Computed values

According to DFT-PBE, AuGa2 in Fm-3m has an electronic DOS in a window of about ±0.2 eV centered on the Fermi energy of 0.309 states/eV per atom and a Fermi-surface average of v_F of 11.18 10⁵ m/s.

According to DFT-PBE, AlB2-type YB2 (under biaxial strain of -1.2% in the (0001) plane) has an electronic DOS in a window of about ±0.2 eV centered on the Fermi energy of 0.331 states/eV per atom, a Fermi-surface average of v_F of 6.102 10⁵ m/s, a direction-averaged Drude plasma frequency of 5.313 eV, an intraband plasma frequency ω_p (E ∥ ab) of 5.547 eV, an ω_p ∥ c of 4.812 eV and a ρ_0λ averaged over transport directions of 11.04 10⁻¹⁶ Ω m².

According to revPBE, NbWHfC3 in P3m1 has an electronic DOS in a window of about ±0.2 eV centered on the Fermi energy of 0.347 states/eV per atom.

According to DFT-PBEsol, VTa2N3 in P-62m has an electronic DOS in a window of about ±0.2 eV centered on the Fermi energy of 0.203 states/eV per atom, a Voigt–Reuss–Hill shear modulus of 186.8 GPa, a polycrystalline Young's modulus (Hill) of 470.8 GPa, a C11 of 547.1 GPa, a C12 of 233.6 GPa and a C13 of 173.1 GPa.

At the DFT-PBEsol level, Hf in Fm-3m shows an electronic DOS in a window of about ±0.2 eV centered on the Fermi energy of 1.425 states/eV per atom, a Fermi-surface average of v_F of 4.777 10⁵ m/s, a Voigt–Reuss–Hill shear modulus of 48.12 GPa, a polycrystalline Young's modulus (Hill) of 125.7 GPa, a C11 of 147.0 GPa and a C12 of 88.31 GPa. Experiment gives Hf (P63/mmc) a shear modulus of 55.8 GPa (polycrystal, 293 K). Experiment gives Hf (hexagonal, P63/mmc) a Young's modulus of 138 GPa (298 K).

According to PBE+SOC, fluorite-type LaH2 in Fm-3m (+3% biaxial strain in the (001) plane) has an electronic DOS in a window of about ±0.2 eV centered on the Fermi energy of 0.331 states/eV per atom and a Fermi-surface average of v_F of 4.915 10⁵ m/s.

At the optB88-vdW level, Ta in Im-3m shows an electronic DOS in a window of about ±0.2 eV centered on the Fermi energy of 1.372 states/eV per atom, a Fermi-surface average of v_F of 5.884 10⁵ m/s, a direction-averaged Drude plasma frequency of 8.881 eV and a ρ_0λ averaged over transport directions of 4.189 10⁻¹⁶ Ω m². In the lab, Ta (Im-3m) shows a plasma energy of 6.2 eV.

At the DFT-PBEsol level, hexagonal VB2 shows an electronic DOS in a window of about ±0.2 eV centered on the Fermi energy of 0.391 states/eV per atom, a Fermi-surface average of v_F of 5.034 10⁵ m/s, a direction-averaged Drude plasma frequency of 6.168 eV, an intraband plasma frequency ω_p (E ∥ ab) of 5.876 eV, an ω_p ∥ c of 6.715 eV and a ρ_0λ averaged over transport directions of 7.078 10⁻¹⁶ Ω m².

At the DFT (LDA) level, SrSi in Cmcm shows an electronic DOS in a window of about ±0.2 eV centered on the Fermi energy of 0.397 states/eV per atom.

At the SCAN level, alpha-Ti (under an applied pressure of 10 GPa) shows an electronic DOS in a window of about ±0.2 eV centered on the Fermi energy of 0.857 states/eV per atom and a Fermi-surface average of v_F of 3.135 10⁵ m/s.

According to DFT-r2SCAN, Zr2CP in P-3m1 has an electronic DOS in a window of about ±0.2 eV centered on the Fermi energy of 0.543 states/eV per atom, a Fermi-surface average of v_F of 3.278 10⁵ m/s, a Voigt–Reuss–Hill shear modulus of 74.19 GPa, a polycrystalline Young's modulus (Hill) of 194.5 GPa, a C11 of 300.6 GPa and a C12 of 106.3 GPa.

According to LDA (VWN), RuCuNi in P3m1 has an electronic DOS in a window of about ±0.2 eV centered on the Fermi energy of 1.138 states/eV per atom and a Fermi-surface average of v_F of 3.093 10⁵ m/s.